First-principles data

Calculations on a Cl atom (bonded to In of the surface) of reacted Si2Cl6 (split into Cl5Si2 (on P) and Cl (on In)) on bare, unpassivated (110) InP (at a coverage of 0.68/nm²) with HSE06 ΔSCF on r2SCAN+rVV10 geometries (remark: its lab check passed, but had no case like this; other products may be lower) yield a core-level Cl 2p3/2 binding energy (from the vacuum level of the adsorbate-free surface, calibrated to one measured line) of 202.56 eV.

Calculations on a Cl atom (bonded to Mo, and to Ti of the surface; one of 3 alike) of intact adsorbed MoOCl4 on bare C54-TiSi2(001) (coverage 0.64 per nm²) with RPBE ΔSCF on r2SCAN+rVV10 geometries (remark: its lab check passed, but had no case like this; the thin slab distorts; the surface is metastable, as it has a lower form; partly dissociated, with a bond stretched by over 18%; at best metastable, as a reacted form is lower) yield a core-level Cl 2p3/2 binding energy (from the Fermi level, calibrated to one measured line) of 198.53 eV.

Calculations on a Cl atom (bonded to Nb; Cl-Nb 2.34 Å) of intact adsorbed NbCl5 on O-covered Ir(111) (0.25 ML, fcc sites, 2×2) (at a coverage of 0.98/nm²) with RPBE ΔSCF on r2SCAN+rVV10 geometries (remark: its lab check passed, but had no case like this; partly dissociated, with a bond stretched by over 18%; at best metastable, as a reacted form is lower; a bond of the surface opens) yield a core-level Cl 2p3/2 binding energy (from the Fermi level, calibrated to one measured line) of 197.39 eV.

With r2SCAN ΔSCF on r2SCAN+rVV10 geometries, we obtain for a Cl atom (in C3H7Cl2Si; bonded to Si) of reacted Si(nPr)Cl3 (split into C3H7Cl2Si (on Cu and O) and Cl (on Cu)) on bare, unpassivated (111) Cu₂O (at a coverage of 0.81/nm²) (remark: its lab check passed, but had no case like this; another termination may be more stable; the surface is metastable, as it has a lower form; includes a rearrangement of the slab; other products may be lower) a core-level Cl 2p3/2 binding energy (from the vacuum level of the adsorbate-free surface, calibrated to one measured line) of 205.33 eV.

With RPBE ΔSCF on r2SCAN+rVV10 geometries, we obtain for a Cl atom (bonded to Si and Co of the surface) of reacted WOCl4 (split into Cl2OW (on Co and Si), Cl (on Si) and Cl (on Co and Si)) on clean CoSi₂(111) surface with Si–Co–Si trilayer termination (at a coverage of 0.91/nm²) (remark: its lab check passed, but had no case like this; other products may be lower) a core-level Cl 2p3/2 binding energy (from the Fermi level, calibrated to one measured line) of 198.73 eV.

Calculations on a Cl atom (in Cl3Hf; bonded to Hf, and to In of the surface; one of 2 alike) of reacted HfCl4 (split into Cl3Hf (on In and O) and Cl (on In)) on bare bixbyite In2O3(111) (coverage 0.56 per nm²) with PBEsol ΔSCF on r2SCAN+rVV10 geometries (remark: its lab check passed, but had no case like this; other products may be lower) yield a core-level Cl 2p3/2 binding energy (from the vacuum level of the adsorbate-free surface, calibrated to one measured line) of 203.83 eV.

With r2SCAN ΔSCF on r2SCAN+rVV10 geometries, we obtain for a Cl atom (bonded to Si of the surface) of reacted ClF3 (split into Cl (on Si) and 3 × F (on Si)) on Si₀.₅Ge₀.₅(100)-2×1 with 1 ML of Cl (one on every dimer atom) (at a coverage of 0.82/nm²) (remark: one random arrangement of the alloy; other products may be lower) a core-level Cl 2p3/2 binding energy (from the vacuum level of the adsorbate-free surface, calibrated to one measured line) of 205.39 eV.

With r2SCAN ΔSCF on r2SCAN+rVV10 geometries, we obtain for a Cl atom (bonded to Si of the surface) of the adsorbed product of the step HfCl4 → HfCl3* + Cl* on fully dehydroxylated α-quartz SiO₂(0001) face with surface siloxane bridges (at a coverage of 0.70/nm²) (remark: its lab check passed, but had no case like this; the product may have lower forms) a core-level Cl 2p3/2 binding energy (from the vacuum level of the adsorbate-free surface, calibrated to one measured line) of 205.62 eV.

With r2SCAN ΔSCF on r2SCAN+rVV10 geometries, we obtain for a Cl atom (bonded to Hf; Cl-Hf 2.37 Å; one of 2 alike) of intact adsorbed HfCl4 on (2×2) adatom and rest-atom reconstruction of bare Si(111) (at a coverage of 0.65/nm²) (remark: its lab check passed, but had no case like this; the real surface's full reconstruction is left out; partly dissociated, with a bond stretched by over 18%; at best metastable, as a reacted form is lower) a core-level Cl 2p3/2 binding energy (from the vacuum level of the adsorbate-free surface, calibrated to one measured line) of 203.52 eV.

Calculations on a Cl atom (in Cl2Si; bonded to Si; one of 2 alike) of the adsorbed product of the step O-H* + O-SiCl3* → (O)2SiCl2* + HCl (earlier: SiCl4 binds at O-H and loses Cl as HCl) on a-InGaZnO₄ with OH coverage of 6.9 nm⁻² (at a coverage of 0.86/nm²) with r2SCAN ΔSCF on r2SCAN+rVV10 geometries (remark: its lab check passed, but had no case like this; one small patch, and a learned potential made the glass; the surface is metastable, as it has a lower form; the product may have lower forms) yield a core-level Cl 2p3/2 binding energy (from the vacuum level of the adsorbate-free surface, calibrated to one measured line) of 204.84 eV.

With r2SCAN ΔSCF on r2SCAN+rVV10 geometries, we obtain for a Cl atom (bonded to Ta of the surface) of reacted SiH3Cl (split into SiH2 (on N and Ta), H (on Ta) and Cl (on Ta)) on bare cubic TaN(100), distorted (coverage 0.65 per nm²) (remark: its lab check passed, but had no case like this; the thin slab distorts; the surface is metastable, as it has a lower form; the slab is probably too thin, so it may be 0.4 eV off; other products may be lower) a core-level Cl 2p3/2 binding energy (from the Fermi level, calibrated to one measured line) of 198.41 eV.

Calculations on a Cl atom (in Cl4Ta; bonded to Ta, and to Ti of the surface; one of 4 alike) of the adsorbed product of the step TaCl5 → TaCl4* + Cl* on bare, unpassivated (100) TiN (at a coverage of 0.86/nm²) with r2SCAN ΔSCF on r2SCAN+rVV10 geometries (remark: its lab check passed, but had no case like this; the product may have lower forms) yield a core-level Cl 2p3/2 binding energy (from the Fermi level, calibrated to one measured line) of 199.50 eV.

Calculations on a Cl atom (in Cl3Si; bonded to Si, and to Hf of the surface; one of 2 alike) of reacted SiCl4 (split into Cl3Si (on Hf and O) and Cl (with no bond to the surface)) on hydroxylated (1̄11) facet of m-HfO₂ bearing 2.3 terminal and 2.3 bridging OH groups plus 2.3 adsorbed H₂O per nm² (at a coverage of 0.76/nm²) with PBEsol ΔSCF on r2SCAN+rVV10 geometries (remark: its lab check passed, but had no case like this; other products may be lower) yield a core-level Cl 2p3/2 binding energy (from the vacuum level of the adsorbate-free surface, calibrated to one measured line) of 204.10 eV.

With r2SCAN ΔSCF on r2SCAN+rVV10 geometries, we obtain for a Cl atom (bonded to Mo; one of 2 alike) of intact adsorbed MoO2Cl2 on bare zinc-blende ZnS(110) (at a coverage of 0.82/nm²) (remark: its lab check passed, but had no case like this; less sure, as electrons probably drifted into a level that the hole pulls down) a core-level Cl 2p3/2 binding energy (from the vacuum level of the adsorbate-free surface, calibrated to one measured line) of 204.31 eV.

Calculations on a Cl atom (in Cl4Mo; bonded to Mo, and to Pd of the surface; one of 4 alike) of the adsorbed product of the step MoCl5 → MoCl4* + Cl* on adsorbate-free Pd(111) (at a coverage of 0.95/nm²) with PBEsol ΔSCF on r2SCAN+rVV10 geometries (remark: its lab check passed, but had no case like this; may be in another magnetic state; the product may have lower forms) yield a core-level Cl 2p3/2 binding energy (from the Fermi level, calibrated to one measured line) of 198.03 eV.

With HSE06 ΔSCF on r2SCAN+rVV10 geometries, we obtain for a Cl atom (bonded to Hf; accepting an H bond from N; one of 2 alike) of intact adsorbed HfCl4 on GaN(101̄0) with one NH₂ on each surface Ga atom and one H on each surface N atom (at a coverage of 1.01/nm²) (remark: its lab check passed, but had no case like this) a core-level Cl 2p3/2 binding energy (from the vacuum level of the adsorbate-free surface, calibrated to one measured line) of 202.74 eV.